Simulation summary

With DFT (r2SCAN), we obtain for Ni<sub>3</sub>PtGe<sub>4</sub> (Pm) a principal EFG component V<sub>zz</sub> at the Pt site of 9.39 ×10²¹ V/m² and an EFG asymmetry parameter η at the Pt site of 0.45.
Calculations on lutetium carbodiimide (Lu<sub>2</sub>(CN<sub>2</sub>)<sub>3</sub>) (R-3c) (at 300 K) with DFT (r2SCAN) yield a κ<sub>lat</sub> of 5.9 W/mK, a lattice thermal conductivity κ<sub>pure</sub> of isotopically pure material of 5.9 W/mK, a κ<sub>lat</sub> (grain size 100 nm) of 3.7 W/mK, a lattice thermal diffusivity of 3.3 mm²/s and a heat-capacity-weighted anharmonic phonon linewidth as a percentage of frequency of 1.7.
With r2SCAN+rVV10, we obtain for Rb6Cl5 (C2/m) an electron effective mass along a direction 3° from [100] of 1.1 m₀, an effective mass of electrons at an angle of 3° to the normal of the ab plane of 1.9 m₀ and an effective electron mass in the b direction of 2.0 m₀.
Calculations on sodium metaphosphate (NaPO<sub>3</sub>) (P-1) (at 300 K) with DFT (r2SCAN) yield a Γ<sub>4ph</sub> as a percentage of Γ<sub>total</sub> for heat-carrying phonons of 10 and a wave-like tunneling share of κ<sub>L</sub> in percent of 23.
Calculations on Ir-193 Mossbauer data on Pd<sub>2</sub>IrTe<sub>2</sub> (Ibam) with DFT (r2SCAN) yield an Ir quadrupole splitting of 1.08 mm/s, a principal EFG component V<sub>zz</sub> at the Ir site of 6.30 ×10²¹ V/m² and an EFG asymmetry parameter η at the Ir site of 0.86.
Calculations on HfVInC (P63mc) with DFT (r2SCAN) yield an asymptotic Curie temperature of 110 K.
With r2SCAN with HSE06 band edges, we obtain for W<sub>Ta</sub> in Aurivillius-phase SBT (Cmc2<sub>1</sub>) (in the growth that favours it most) (remark: further charges may be stable) a formation energy with the Fermi level at midgap of -0.48 eV.
With DFT (r2SCAN), we obtain for amorphous Al0.8Nb0.2O1.7 on 4H-SiC (remark: a learned potential made the glass) an insulator density of 3.214 g cm⁻³ and a gate dielectric optical permittivity ε<sub>opt</sub> of 2.945.
Calculations on Co<sub>5</sub>Pt (Cmmm) with r2SCAN + spin-orbit coupling yield a magnetic anisotropy energy density of 0.98 MJ/m³, a magnetic anisotropy ΔE of 0.086 meV per magnetic atom, a μ₀H_a of 1.5 T, a magnetic hardness parameter κ of 0.68 and a theoretical (BH)_max of 538 kJ/m³.
Calculations on B33 zirconium cobalt with DFT (r2SCAN) yield an average on-site plus induced spin moment μ<sub>s</sub> per Co of 0.53 μB.
With DFT (r2SCAN), we obtain for Vac<sub>Mg</sub>[0] in Y<sub>3</sub>Mg<sub>3</sub>PdGa<sub>2</sub> (P-62m) (Mg-rich) (remark: ends as Ga on Mg's site beside a vacancy of Ga) a total moment difference (final − initial) of 0.0 μB.
Calculations on p-type transport in bismuth sulphate (Bi<sub>2</sub>(SO<sub>4</sub>)<sub>3</sub>) (C2/c) with HSE06 + spin-orbit coupling yield a largest ratio of power factor to scattering time at 600 K of 18 ×10¹⁰ W/(m K² s) and a largest ratio of power factor to scattering time at 900 K of 18 ×10¹⁰ W/(m K² s).